Formula	Symmetry	Case	Functional	Remark	Result
H diffusion into the Ru(0001) surface	-	H coverage 10.5 nm⁻² (6 per cell), least strongly bound atom, lowest-energy subsurface site at depth ≤ 2.15 Å → lowest-energy site at depth 2.15–4.3 Å, others stay on the surface	BEEF-vdW on rescaled rev-vdW-DF2 geometries	not checked against measurements; not the effective barrier, as the route passes a lower minimum that would trap the atom	transition-state energy relative to the initial state, excluding zero-point energy 0.66 eV
the reaction HCOOH* → CHOH* + O* on Ir(111) precovered with 2.9 PF3 per nm²	-	1.03 nm² cell	optB88-vdW//rev-vdW-DF2	not checked against measurements	energy of reaction with all species adsorbed separately 0.25 eV
hafnium silicate	I41/amd	Ti-for-Hf substitution neighboring a P-for-Si substitution, charge -1, spin 1, about Cs symmetry, nucleus: O with 1 Si at 1.60 Å, 1 Hf at 2.16 Å and 1 Ti at 2.19 Å, 2.19 Å from the atom with the most spin, mean of 2 alike	PBEsol on HSE06 geometries	-	isotropic hyperfine interaction with the oxygen-17 nucleus 4.21 MHz; A_dip(¹⁷O) (A∥ = A_iso + 2A_dip) 0.37 MHz; CQ(¹⁷O) -2.58 MHz; integrated spin magnetization in the atom's Voronoi volume 0.022 electrons
boron nitride	P63/mmc	layered hexagonal form, [2-1-10] tension, lateral stresses zero	r2SCAN+rVV10	-	energy relative to the unstrained structure at 1% tensile strain 2.4 meV/atom; energy relative to the unstrained structure at 2.5% tensile strain 14.5 meV/atom; energy relative to the unstrained structure at 5% tensile strain 55.6 meV/atom; energy relative to the unstrained structure at 7.5% tensile strain 119.7 meV/atom; energy relative to the unstrained structure at 10% tensile strain 203.3 meV/atom; energy relative to the unstrained structure at 12.5% tensile strain 303.0 meV/atom
thermal W ALD on W(110) with WCl5 as precursor and AlH3(N(CH3)3) as co-reactant	-	doses: 10 Pa for 2 s then 100 Pa for 10 s, with 5 s purges	a mean-field microkinetic model on r2SCAN+rVV10//rev-vdW-DF2 (worse than guessing on published processes)	this model missed its lab check; saturation is unsure, as dense layers rebuild the surface; the cycles deposit an excess of the co-reactant's metal, off the film's composition, with solid C favoured; the co-reactant alone keeps depositing its own metal; the outcome rests on a by-product's vapour pressure, which is very unsure	net W loading per cycle at T = 400 °C 12 atoms/nm²
Ge–O bond-breaking reaction in aqueous OH⁻ etching of SiGe oxide, modeled by the Ge(OH)2F-OSiH3 cluster	-	associative attack at 1 molar etchant, with 3 more water molecules included explicitly	ωB97M-V/SMD//B3LYP-D4	this method missed its lab check; no saddle was found, so a constrained structure stands in for it; in ωB97M-V/SMD it lies below a neighboring minimum, so is no barrier from that side	first transition-state free energy referenced to the reactants at infinite separation (germanium–oxygen bond formation, 25 °C) -8.3 kJ mol⁻¹
aqueous species Ru(C3H4N2)2(OH)(H2O)3²⁺	-	octahedral, doublet, ligand bound by 2 ring N, protonated at ring N ×2; ligand, in any protonation state: pyrazole	ωB97M-V/SMD//B3LYP-D4 with no outer waters	-	lowest Wiberg bond order from Ru to the ligand's ring N 0.47; highest Wiberg bond order from Ru to the ligand's ring N 0.52; Ru–OH Wiberg bond index 0.76; lowest Ru–O(H2O) WBI 0.26; highest Wiberg bond index (WBI) between Ru and a coordinated water molecule 0.29
(0001) face of β-Si3N4 bearing 6.0 NH2 and 6.0 NH per 100 Å²	-	reaction N-H* + SiH2Me2 → N-SiHMe2* + H2 (first ligand exchange), simulation cell of area 1.50 nm²	transition-state theory on HSE06-D3(BJ)//r2SCAN+rVV10 with a ωB97M-V cluster correction	r2SCAN+rVV10 missed its lab check on barriers	log_10 k(300 °C) for barrier crossing by the adsorbed reactant (k in s⁻¹) -0.9; log_10 k(400 °C) for barrier crossing by the adsorbed reactant (k in s⁻¹) 1.0
wurtzite aluminum nitride	-	Si-for-Al substitution neighboring a C-for-N substitution, charge +1, spin 1/2, about Cs symmetry, nucleus: Al with 3 N at 1.86 to 1.87 Å and 1 C at 2.11 Å, 2.11 Å from the atom with the most spin	PBEsol on HSE06 geometries	-	²⁷Al quadrupolar coupling constant 11.9 MHz; integrated spin magnetization in the atom's Voronoi volume 0.064 electrons
surface-fluorinated monoclinic HfO2(-111) (F coverage: 18.3 atoms/nm²)	-	reaction Hf* + 4 F* + 2 PEt3(g) → Hf vacancy + HfF4(PEt3)2(g) at a top Hf atom (originally bonded to 6 F; already out on the surface, 6.3 Å from its lattice site), reconstructed surface, 1.31 nm² cell	HSE06-D3(BJ)//r2SCAN+rVV10	not checked against measurements; the surface has many rebuilt forms, and lower ones may exist; the surface is metastable, as it has a lower form	overall reaction energy, normalised to the number of atoms removed 0.54 eV
a shorted capacitor of polar (Pca21) HfO2 (001) between Mo(110) electrodes	-	8 cation planes thick, bcc Mo strained to fit the film, abrupt single-domain model, polarization counted from cubic fluorite, with 1/2 O removed and 1/2 N added for each outermost cation at its top interface, polarized toward the top interface	HSE06 band edges on the r2SCAN+rVV10 line-up	this method missed its lab check	φBn at the interface where P points from the electrode into the film 2.24 eV; EC − EF at the interface that the polarisation points towards 1.94 eV; hole Schottky barrier height with polarization pointing away from the interface 3.88 eV; φBp at the interface where P points from the film into the electrode 4.18 eV
m-zirconium dioxide	-	F-for-O substitution neighboring a F-for-O substitution, charge +1, spin 1/2, on the O site with 3 Zr at a mean 2.09 Å and the O site with 3 Zr at a mean 2.09 Å, about C1 symmetry, nucleus: O with 4 Zr at 2.13 to 2.30 Å, 2.13 Å from the atom with the most spin	HSE	-	principal component of A(¹⁷O) with the smallest absolute value 7.03 MHz; oxygen-17 hyperfine interaction tensor eigenvalue with the middle absolute value 9.57 MHz; principal component of A(¹⁷O) with the largest absolute value -13.8 MHz; core-polarisation term of the isotropic ¹⁷O HFCC 3.71 MHz
diamond (space group Fd-3m) doped with 1.56 at.% substitutional thallium on carbon sites (2.8×10²¹ atoms/cm³)	-	periodic dopants in charge state q = 0, undoped lattice parameters from r2SCAN, w/o SOC	LAK on r2SCAN geometries	not checked against measurements; the valence band edge is ill-defined	computed mean position of the majority-spin Tl p level in the band gap with respect to the valence band top 0.70 eV; computed majority-spin Tl p gap-level bottom above the VBM 0.35 eV; computed upper edge of the majority-spin thallium p level in the band gap above the valence-band maximum 1.07 eV; degree of filling of the majority-spin thallium p level in the forbidden gap 100 %; Tl site projection of the spin-majority Tl p-derived gap state 27 %
bare α-quartz SiO2(0001), closed by siloxane bridges	-	reaction WF6 → WF5* + F* (dissociative adsorption), 1.44 nm² cell	transition-state theory on HSE06-D3(BJ)//r2SCAN+rVV10	r2SCAN+rVV10 missed its lab check on barriers; may be largely strain	log_10 k(300 °C) for barrier crossing by the adsorbed reactant (k in s⁻¹) -12.6; log_10 k(400 °C) for barrier crossing by the adsorbed reactant (k in s⁻¹) -9.0
reaction Al(CH3CH(CH2)CH3)2I* → Al(CH3CH(CH2)CH3)I* + CH3CH(CH2)CH3* on Al/Cu-terminated θ-CuAl2(101)	-	-	harmonic transition-state theory on optB88-vdW//rev-vdW-DF2	the same calculation in rev-vdW-DF2 missed its lab check on barriers	200 °C forward rate constant, log10(k/s⁻¹) 9.9; 300 °C forward rate constant, log10(k/s⁻¹) 10.3; 400 °C forward rate constant, log10(k/s⁻¹) 10.6; log10 kb (s⁻¹ per site, unit coverages) at 300 °C 8.0; log10 of the probability of reaction per surface impingement from the gas at 300 °C 0.0
tetragonal P42/nmc HfO2 with K substituting 6.25% of the cation sites and charge-compensating vacancies on 4.69% of the O sites	-	zero pressure, one Hf30K2O61 SQS	HSE06 on r2SCAN+rVV10 geometries	not checked against measurements; the polar phase is strongly distorted; the tetragonal cell is distorted, and is tetragonal only on average	highest occupied level relative to that of the polar Pca2_1 phase, aligned at the anions -0.38 eV; ΔEC relative to the polar Pca21 phase (aligned at the anions) 0.12 eV
O_i point defect near the interface of a-Al2O3 on a-InGaZnO4	-	1.5 Å into the amorphous InGaZnO4 from interface 2, bonded to 1 In + 2 O at charge +2, bonded to 1 Al + 1 Ga + 1 In + 1 Zn at charge -2	r²SCAN	one site in one model; a metastable level in HSE06; the glass itself may hold the carrier; its depth differs with its charge; the same calculation in HSE06 missed its lab check	(0/-1) charge transition level above the a-InGaZnO4 VBM 0.76 eV
clean Ge(100)-p(2×2) with buckled dimers	-	surface Ge atom (bonded to 3 Ge, and to Ta of the adsorbate; 0.4 Å below the adsorbate-free surface's top heavy atom) beside intact adsorbed TaCl5, adsorbed at an areal density of 0.78/nm²	r2SCAN+rVV10	-	minimum Ge–Ge bond length 2.45 Å; longest Ge–Ge bond 2.48 Å; germanium–tantalum bond distance to the adsorbate 2.73 Å
I-adsorbed Si(111) (θ = 2.6 I/nm², clean starting surface: 2×2 with adatoms and rest atoms)	-	cell area 1.53 nm²	HSE06//r2SCAN+rVV10	a rebuilt layer, which a real surface needn't reach; r2SCAN+rVV10 missed its lab check on level shifts	modification-induced vacuum level shift, measured against the potential deep inside the slab 0.24 eV
platinum	Fm-3m	kink in the close-packed A ledge with a square microfacet on the (111) surface plane, unreconstructed, from vicinal (9 7 13), kink spacing 6.9 Å, terrace width 9.3 Å, averaged over Pt atoms with coordination number 9 (cutoff 3.32 Å)	GGA-PBEsol	-	displacement u⊥ from the bulk lattice site (normal to the vicinal plane, positive outwards) 0.01 Å; mean bond strain with respect to the bulk crystal -0.7 %; centre of the occupied d band (εd − EF) -2.82 eV
mixed-dimer GaP(001)-(2×4) surface, otherwise clean	-	reaction C2H5* + H* → C2H6(g) (recombinative desorption) at the two atoms of one dimer (Ga-C2H5 and P-H), simulation cell of area 2.36 nm²	transition-state theory on RPBE//r2SCAN+rVV10	r2SCAN+rVV10 missed its lab check on barriers; a higher saddle may lie on the way; the surface rearranged as it relaxed	lg(k/s⁻¹) for passage through the transition state at 400 °C 1.7; lg(k/s⁻¹) for passage through the transition state at 550 °C 3.7; lg(k/s⁻¹) for passage through the transition state at 700 °C 5.2
Si dangling bond (backed by three C) with added NH2 near the interface of nitrided SiO2 on the polar faces of 4H-SiC	-	4H-SiC (0001) Si-face/SiO2 after nitridation, interface 1, 0.7 Å into the 4H-SiC	HSE	one site in one model; the passivant also bonds to other atoms; its rebonding leaves an atom further out short of a bond; its depth differs with its charge; this method missed its lab check	Fermi contact coupling of 29Si at the atom carrying the most spin, charge state +1 -323.9 MHz
hafnia	Pca21	Y-for-Hf substitution neighboring a Si-for-Hf substitution, charge-state-specific ground-state geometry	DD-r2SCAN	not checked against measurements	ΔV_rel (q = -1, EF = EV) 9.2 Å³; relaxation volume of the defect with charge -1, electron chemical potential at the CBM 7.4 Å³; linear strain dependence of the formation energy under in-plane biaxial tension on (001), defect charge -1, Fermi level pinned at the valence band edge -229 meV/%; slope of defect formation energy vs. tensile strain, uniaxial stress along [100], charge -1, Fermi level at the valence band edge -83 meV/%
intermediate in the aqueous oxidation of the Si-H bond of SiH(SiH3)2-H (a cluster model of silicon) by HO2⁻	-	4 further explicit waters, etchant at 1 mol/L, multistep oxidation; at this point: adduct	B3LYP-D4/C-PCM	-	Si-H bond distance (bond to the leaving group) 1.495 Å; silicon–oxygen distance in the new bond 1.950 Å; ∠(new bond, bond to LG) 88 deg
the gas-phase dissociative ionization e⁻ + Cr(CO)4(NCMe) → Cr(CO)3(NCMe)⁺ (rearranged) + CO + 2 e⁻	-	NCMe: acetonitrile	PBE0-D3(BJ)//ωB97X-D3(BJ)	not checked against measurements; a ground state's spin is unsure	minimum energy thermochemically required for the reaction at 0 K 7.49 eV
OH⁻ attack on a SiH(GeH3)(SiH3)-GeH3 cluster representing SiGe with Si–Ge bond rupture in aqueous medium	-	associative attack at 1 molar etchant, with 3 more water molecules included explicitly	r2SCAN-D4/SMD//B3LYP-D4	this method missed its lab check; the change with temperature is unreliable; ωB97M-V's barriers for Ge and SiGe are far above those from measured etch rates	per-bond log10 TST rate (rate in s⁻¹) for 1 M etchant at T = 80 °C 3.6
rutile GeO2	P42/mnm	interstitial N	r2SCAN with HSE06 band edges	a lower state may be missing; the host's gap may be too narrow	ε(3+/+) − Ev 1.48 eV; Ec − ε(3+/+) 2.28 eV
indium interstitial in amorphous Ta3N5	-	net charge +3, mean of the cells	r²SCAN	a learned potential made the glass	Bader charge of indium (In) at the beginning of the diffusion hop 1.69 e; initial-state total magnetic moment for migration 0.0 Bohr magnetons; nearest-neighbor distance of In in the initial state of migration 2.16 Å; host strain energy at the start of the migration path 2.16 eV
Ag_Al in NiAl(100) (Al-terminated, top-plane site)	-	-	RPBE on rescaled rev-vdW-DF2 geometries	the same calculation in rev-vdW-DF2 missed its lab check on pure metals; the clean slab may be magnetic	E_f(Ag_Al) with respect to solid Ag and Al -0.01 eV
Si–P bond cleavage of the Si(OH)3–PH2 cluster (P-doped Si model) by HF2⁻ in water	-	associative attack at 1 molar etchant, with 3 more water molecules included explicitly	LC-ωPBE-D3(BJ)/SMD//B3LYP-D4	this method missed its lab check	ΔG(separated reactants → reactant complex) at 25 °C 14.9 kJ mol⁻¹; first transition-state free energy referenced to the reactants at infinite separation (silicon–fluorine bond formation, 25 °C) 53.3 kJ mol⁻¹; relative Gibbs energy of intermediate 1 (adduct, 25 °C, separated reactants = 0) 40.4 kJ mol⁻¹; Gibbs free energy of TS2 (Si–P bond cleavage) relative to the separated reactants at 25 °C 55.0 kJ mol⁻¹; relative Gibbs energy ΔG of INT2 (bond cleaved, incoming group bound to the central atom, 25 °C, separated reactants as zero) 39.3 kJ mol⁻¹; G_rel of the 3rd TS (H transfer, T = 25 °C, zero at separated reactants) 43.3 kJ mol⁻¹
interstitial N near the interface of amorphous HfO2 on amorphous In3GaZn2O8	-	0.6 Å into the amorphous In3GaZn2O8 from interface 2, bonded to 2 O at charge +3, bonded to 2 Hf + 1 In + 1 O at charge -1	TASK	one site in one model; the glass itself may hold the carrier; includes a wider rearrangement of the stack; the same calculation in HSE06 missed its lab check	(0/-1) charge transition level above the a-In3GaZn2O8 VBM 1.82 eV
gas-phase ligand-exchange intermediate (reactants RhF6 + SiCl4, products RhClF5 + SiCl3F)	-	S = 3/2, reacting bonds limited to Rh-F (old) and Si-F (new)	ωB97X-D3(BJ)	-	d(Si–F) for the bond formed by the reaction 1.65 Å; Mayer bond order for the silicon–fluorine bond established in the course of the reaction 0.87